r²SCAN gives CaMg14Al [#38] a field gradient Vzz (Ca) of 1.15 ×10²¹ V/m², a field gradient's asymmetry (Ca) of 0.77, a quadrupole coupling size (Ca) of 1.13 MHz, a highest NQR line (Ca) of 0.227 MHz, a field gradient Vzz (Al) of -1.91 ×10²¹ V/m² and a field gradient's asymmetry (Al) of 0.00.

r2SCAN+U predicts that FeGaF5 [#12] has a field gradient Vzz (Fe) of 11.3 ×10²¹ V/m², a field gradient's asymmetry (Fe) of 0.61, a field gradient Vzz (Ga) of 0.98 ×10²¹ V/m², a field gradient's asymmetry (Ga) of 0.65, a quadrupole coupling size (Ga) of 4.06 MHz and a highest NQR line (Ga) of 2.17 MHz.

r2SCAN+rVV10 gives BaSr2BiN [P4/mmm] a field gradient Vzz (N) of -1.82 ×10²¹ V/m², a field gradient's asymmetry (N) of 0.00, a quadrupole coupling size (N) of 0.898 MHz and a highest NQR line (N) of 0.673 MHz.

r2SCAN+rVV10 predicts that C8H6Br2CuN2 [#12] has a field gradient Vzz (Cu) of -8.44 ×10²¹ V/m², a field gradient's asymmetry (Cu) of 0.27, a quadrupole coupling size (Cu) of 44.9 MHz, a highest NQR line (Cu) of 22.7 MHz, a field gradient Vzz (N) of -5.86 ×10²¹ V/m² and a field gradient's asymmetry (N) of 0.38.

r²SCAN predicts that Ca6MgIn3 [P21/m] has a field gradient Vzz (Mg) of 0.98 ×10²¹ V/m², a field gradient's asymmetry (Mg) of 0.13, a quadrupole coupling size (Mg) of 4.73 MHz and a highest NQR line (Mg) of 1.41 MHz.

r²SCAN gives La2Zn7Sn [#115] a field gradient Vzz (La) of 6.37 ×10²¹ V/m², a field gradient's asymmetry (La) of 0.68, a quadrupole coupling size (La) of 31.7 MHz, a highest NQR line (La) of 6.47 MHz, a field gradient Vzz (Sn) of -12.0 ×10²¹ V/m² and a field gradient's asymmetry (Sn) of 0.00.

r2SCAN+rVV10 predicts that BaSr2Bi2 [#164] has a field gradient Vzz (Ba) of 1.89 ×10²¹ V/m², a field gradient's asymmetry (Ba) of 0.00, a quadrupole coupling size (Ba) of 10.8 MHz, a highest NQR line (Ba) of 5.40 MHz, a field gradient Vzz (Sr) of 2.00 ×10²¹ V/m² and a field gradient's asymmetry (Sr) of 0.00.

r²SCAN gives Sc2Ru5AlSi2 [P4/mbm] a field gradient Vzz (Sc) of -2.91 ×10²¹ V/m², a field gradient's asymmetry (Sc) of 0.59, a quadrupole coupling size (Sc) of 15.5 MHz, a highest NQR line (Sc) of 3.20 MHz, a field gradient Vzz (Al) of 0.91 ×10²¹ V/m² and a field gradient's asymmetry (Al) of 0.00.